## SnO₂, 2D sheet, uniaxial ΔL/L0 = +1% along the in-plane direction orthogonal to a shortest lattice vector
HSE06 results
calculated Eg: 4.39 eV

## Rb₂Se₃ [Cmc2₁, no. 36], -2.25% uniaxial deformation along [010]
HSE06@PBE results
calculated Eg: 1.32 eV

## Hf₄Ti₂C₃N₃ [Pm, no. 6], shear strain of +4.5% between the [001] and [010] directions
TPSS results
calculated Eg: 0.00 eV

## CuAu-ordered InGaP₂
PBE+D4 results
calculated Eg: 0.90 eV
experiment: Ga0.5In0.5P (alloy, F-43m): band gap 1.9 eV (298 K, direct, random alloy (disordered Ga/In))

## delta′-Ti₂N [I4₁/amd, no. 141], under biaxial strain of +1% in the (100) plane
PBEsol results
calculated Eg: 0.00 eV

## CdS [P63/mmc]
HSE06@PBE results
calculated Eg: 1.65 eV
experiment: CdS (phase not stated): band gap 2.4 eV (bulk crystal)

## Pb3S2Se [P-3m1]
PBEsol results
calculated Eg: 0.19 eV

## zinc-blende ZnS [F4̄3m, no. 216], under biaxial strain of -2.4% in the (001) plane
HSE06@PBE results
calculated Eg: 3.18 eV
experiment: unstrained ZnS (zincblende, F-43m): band gap 3.54 eV (300 K, direct)